Computed values

DFT (PBEsol) gives a bismuth atom occupying a titanium lattice site (site 2 of 3) in CrTi2N3 (C2/m) (12.5% Bi) a DOS within ~0.4 eV of E_F of 0.379 states/eV per atom, a spin polarization near E_F of -27.48 %, a net magnetic moment of the simulation cell (spin only) of 6.355 μ_B and a max. atomic spin moment m_s of 1.855 μ_B.
r2SCAN+D3(BJ) predicts that a 2D form of In2SSe2 (C2/m) (1 layer) has a ΔE_f of -0.65 eV/atom.
DFT (PBEsol) gives an iron atom occupying a nickel lattice site (site 1 of 2) in Cu4Ni2Pt (R3m) (25% Fe) a DOS within ~0.4 eV of E_F of 0.760 states/eV per atom, a spin polarization near E_F of -8.37 %, a net magnetic moment of the simulation cell (spin only) of 2.545 μ_B and a max. atomic spin moment m_s of 2.580 μ_B.
r2SCAN+rVV10 predicts that a sheet of SiTe2 (P21/c) (2 layers) has a cleavage energy of 0.27 J/m^2.
SOGGA gives a (110) thin film of ScLa4Mg3 (about 11 Å thick) a computed energy gap of 0.00 eV.
r2SCAN+rVV10 gives a 2D form of Bi2MgTe4 (R-3m) (2 layers) a cleavage energy of 0.30 J/m^2.
r2SCAN meta-GGA gives RbH2SeI (Pmma) a lattice constant a of 10.14 Å and a cell parameter along the b axis of 5.326 Å.
optB88-vdW predicts that the (100) InIr2Hf surface (I4/mmm) (6.4 Å film) (remark: doubtful: it includes the strain energy of another functional's geometry) has a surface energy per unit area of 2.05 J/m^2.
r2SCAN meta-GGA predicts that the (100) Zn5Au2Ir surface (I4/mmm) (10.0 Å film) has a computed energy gap of 0.00 eV.
HISS predicts that MoV5 (Cmmm) (remark: doubtful: it relaxed to a cell whose proportions differ from the given one's by over 8%) has a computed energy gap of 0.00 eV.
r2SCAN+D3(BJ)-ATM gives Au5Ta (C2/m) a DOS within ~0.2 eV of E_F of 0.426 states/eV per atom.
DD-RSH-CAM gives a neutral vacant rubidium site (site 1 of 3) in BiRb3F6 (R3) (30-atom cell) a computed electronic gap between occupied and empty levels of 4.727 eV, a net magnetic moment of the simulation cell (spin only) of 1 μ_B and a max. atomic spin moment m_s of 0.220 μ_B.
DFT-LDA gives a neutral scandium-on-aluminum antisite defect (6-fold site) in Al5CoSc3 (Amm2) (36-atom cell) a DOS within ~0.4 eV of E_F of 0.585 states/eV per atom.
vdW-DF predicts that a niobium atom occupying a zirconium lattice site in TiZrSe4 (P2/m) (1 in 4) has a DOS within ~0.4 eV of E_F of 0.410 states/eV per atom.
r2SCAN+rVV10 predicts that a chlorine atom occupying a sulfur lattice site in TlLiSSe (C2) (1 in 10) has a computed largest spacing between adjacent energy levels near the Fermi level of 1.177 eV.
r2SCAN meta-GGA predicts that a neutral vacant tellurium site (site 1 of 2) in Pb7Se4Te3 (Immm) (28-atom cell) has an average outward breathing displacement of the defect's nearest neighbours of -0.166 Å and a greatest distance moved by any host atom of 0.420 Å.
DFT (PBEsol) gives CoCrV2 (P4/mmm) a lowest zone-centre optic mode frequency (negative when imaginary) of 170.3 cm-1.
r2SCAN meta-GGA gives AuRhZr (I4mm) a DOS within ~0.4 eV of E_F of 0.539 states/eV per atom.
mBEEF gives the (110) CuPdZrMg surface (F-43m) (9.1 Å film) an E_vac − E_F of 3.70 eV.
r2SCAN meta-GGA gives Rh2CaBaGe2 (P4mm) a lattice constant a of 4.163 Å and a cell length c of 8.511 Å.
PBEsol+D3(BJ) gives Cd3Zn2Se3Te2 (Cm) (remark: doubtful: it includes the strain energy of another functional's geometry) a ΔE_f of -0.34 eV/atom.
N12 predicts that YIrZn (Cmcm) has a DOS within ~0.4 eV of E_F of 0.503 states/eV per atom.
r2SCAN meta-GGA predicts that a manganese atom occupying a cadmium lattice site (site 3 of 4) in Hg3Cd4Te7 (R3m) (1 in 12) has a substitutional energy of -0.06 eV.
r2SCAN+SOC predicts that a boron atom occupying a carbon lattice site in Zr4C2O (P-1) (1 in 10) has a DOS within ~0.4 eV of E_F of 0.310 states/eV per atom.